Simulation summary

## Y2MgCu4Ga3 (P-4m2)
DFT (r2SCAN) results
interband ε2 (0.5 eV): 94
interband ε2 (0.75 eV): 45
interband ε2 (1 eV): 25
interband ε2 (1.25 eV): 17
interband ε2 (1.5 eV): 16
interband ε2 (2 eV): 6.2